crystal  functional  length of the breaking C-O bond in the transition state [Å]  ν‡ (magnitude of the imaginary frequency, fixed slab) [1/cm]  q_ads(TS), net Bader charge [e]  zero-point energy correction to the forward activation energy [eV]
the reaction cyclo[C(CH2CH3)(O)CHCHCHCH]* → (EtCp)* + O* on Ir(100)  rev-vdW-DF2  1.94  307  -0.71  -0.09